First-principles data

When the (001) surface of orthorhombic chromium disilicide (CrSi2) [Fddd] (slab thickness = 10.5 Å) is calculated with LAK, the net magnetization is 0.3 Bohr magnetons per atom.

When hexagonal Sc3Hf3MnTe2 (scandium hafnium manganese telluride) [P-62m] is calculated with r2SCAN+rVV10, the net magnetization is 0.3 Bohr magnetons per atom.

When an isolated sheet of rhombohedral manganese thiogallate (MnGa2S4) [R3m] (layer number N = 1) is calculated with rev-vdW-DF2, the net magnetization is 0.6 Bohr magnetons per atom.

We ran r2SCAN+rVV10 on orthorhombic Co-Pt-Ni compound CoPt3Ni3 [Imm2] and found that its net magnetization is 0.8 Bohr magnetons per atom.